First-principles data

* wurtzite AlN, complex formed by a Ca atom occupying an Al lattice site and the H interstitial (Ca_Al–Hᵢ), overall spin moment 1 μB when the defect charge is -1, 0 μB when it is -2: HSE (remark: one charge is never the lowest (negative U); the pair isn't bound at some charges; from an extrapolated curve; such barriers missed their lab check, and real ones can be far lower) classical capture barrier from the configuration-coordinate curves (hole capture at charge -2) 1.12 eV